With DFT-PBEsol, we obtain for trigonal SnMn3STe3 (space group P3m1, #156) a net moment of 1.87 μB/atom.
With ωB97X, we obtain for trigonal Ba2EuSb2 (space group P-3m1, #164) a net moment of 1.40 μB/atom.
Calculations on WTi5Al2 (space group P-4m2) with hybrid DFT (HSE06) yield a net moment of 0.68 μB/atom.
With hybrid DFT (HSE06), we obtain for tetragonal ZnMn4Se2Te3 (space group I-4m2, #119) a net moment of 2.00 μB/atom.